crystal  symmetry  functional  atomic volume [Å³/atom]
hexagonal intermetallic TiNiCd  P$\bar{6}$2m  MACE-MPA-0 (machine-learned potential)  15.7
Be2SeS  P-4m2  PBEsol  15.5
TiTaNi2Al4  Pmm2  SevenNet-l3i5 (machine-learned potential)  14.3
orthorhombic MgZnHF$_3$  Cmcm  PET-MAD-S 1.6 (machine-learned potential)  10.7